DFT results

PET-OMat-S (machine-learned potential) run on NaHTe (P21/m) finished: lowest optical phonon frequency at Γ (imaginary shown as negative) = -125.6 cm⁻¹
r²SCAN run on VCo2Zn (P4/mmm, No. 123), +4.5% [110]/[001] shear strain finished: lowest optical phonon frequency at Γ (imaginary shown as negative) = 180.5 cm⁻¹
GGA-PBEsol run on HfPt2Zn (P4/mmm, No. 123) finished: lowest optical phonon frequency at Γ (imaginary shown as negative) = 60.56 cm⁻¹
GGA-PBEsol run on Zn4O3S (I-42m, No. 121), under an applied pressure of 12 GPa finished: lowest optical phonon frequency at Γ (imaginary shown as negative) = 96.64 cm⁻¹
HSE06+D3(BJ) run on PtTe (R-3m, No. 166), ε_biax = +0.8% in the (0001) plane finished: lowest optical phonon frequency at Γ (imaginary shown as negative) = 96.87 cm⁻¹
SevenNet-0 (machine-learned potential) run on PdCd (Pnma, No. 62) finished: lowest optical phonon frequency at Γ (imaginary shown as negative) = 53.60 cm⁻¹
HSE06 run on L12 Fe3Pt (Pm-3m), +2.4% biaxial strain in the (110) plane finished: lowest optical phonon frequency at Γ (imaginary shown as negative) = 89.39 cm⁻¹
r2SCAN+D3(BJ) run on ordered NbS1.75Se0.25 (Cm, No. 8) finished: lowest optical phonon frequency at Γ (imaginary shown as negative) = 21.49 cm⁻¹
GGA-PBEsol run on Ti2InN (R3m, No. 160) finished: lowest optical phonon frequency at Γ (imaginary shown as negative) = 96.14 cm⁻¹
MACE-MPA-0 (machine-learned potential) run on ZrTiNSe (P-6m2, No. 187) finished: lowest optical phonon frequency at Γ (imaginary shown as negative) = 82.85 cm⁻¹
GGA-PBEsol run on LuCuOS (R-3m, No. 166) finished: lowest optical phonon frequency at Γ (imaginary shown as negative) = 80.07 cm⁻¹
PET-OMat-S (machine-learned potential) run on ordered Na0.5Li0.5AuPbTe2 (P2, No. 3), ε = -3% along [100], all other strain components zero finished: lowest optical phonon frequency at Γ (imaginary shown as negative) = 28.23 cm⁻¹
r²SCAN run on hexagonal Ga2S3 (P61, No. 169), ε_biax = +2% in the (11-20) plane finished: lowest optical phonon frequency at Γ (imaginary shown as negative) = 43.48 cm⁻¹
PET-MAD-S 1.6 (machine-learned potential) run on Zr6Al2P (P-62m, No. 189) finished: lowest optical phonon frequency at Γ (imaginary shown as negative) = 107.9 cm⁻¹
LDA run on Rb2TeBr4 (I4/mmm, No. 139), at the lattice parameters of Rb2SeBr4 finished: lowest optical phonon frequency at Γ (imaginary shown as negative) = 15.10 cm⁻¹
MACE-MPA-0 (machine-learned potential) run on In2GaN2As (P3m1), +3% shear strain between [1-100] and [11-20] finished: lowest optical phonon frequency at Γ (imaginary shown as negative) = 56.03 cm⁻¹
GGA-PBEsol run on Al2ScSn (P4/mmm) finished: lowest optical phonon frequency at Γ (imaginary shown as negative) = 132.8 cm⁻¹, 300 K lattice-scattering resistivity in the basal plane = 13.10 micro-ohm cm, c-axis electron-phonon resistivity at 300 K = 11.24 micro-ohm cm, electron-phonon coupling strength λ = 0.501, conduction-electron mean free path at 300 K = 8.303 nm
PET-OMat-S+D3(BJ) (machine-learned potential) run on ordered Sc0.75In0.25N (Pmmm, No. 47) finished: lowest optical phonon frequency at Γ (imaginary shown as negative) = 133.1 cm⁻¹
GGA-PBEsol run on AgInSiSe4 (I-4, No. 82) finished: lowest optical phonon frequency at Γ (imaginary shown as negative) = 47.24 cm⁻¹
PET-MAD-S 1.6 (machine-learned potential) run on Nb2WSi6 (C222, No. 21), at the lattice parameters of V2WSi6 finished: lowest optical phonon frequency at Γ (imaginary shown as negative) = 180.2 cm⁻¹
HSE06 run on GePb2C2Sn (I-4m2) finished: lowest optical phonon frequency at Γ (imaginary shown as negative) = 43.43 cm⁻¹
PET-OMat-S (machine-learned potential) run on TaNi5Al4 (P4/mmm) finished: lowest optical phonon frequency at Γ (imaginary shown as negative) = 76.21 cm⁻¹
GGA-PBEsol run on MgIr2Ga (P4/mmm, No. 123), +1.5% biaxial strain in (100), no Poisson relaxation finished: lowest optical phonon frequency at Γ (imaginary shown as negative) = 79.72 cm⁻¹
r²SCAN run on TaNb2P3 (I41md, No. 109) finished: lowest optical phonon frequency at Γ (imaginary shown as negative) = 63.74 cm⁻¹